First-principles data

formula & method & adsorption energy difference between the foot of the step and the terrace (step minus terrace, negative if the step is favored) [eV] \\
\hline
isolated Ni adatom at the B-type step (triangular microfacet) on Ir(111) & r2SCAN+rVV10 & -0.730 \\
isolated Sn adatom at the B-type step (triangular microfacet) on Au(111) & r2SCAN+rVV10 & -0.571 \\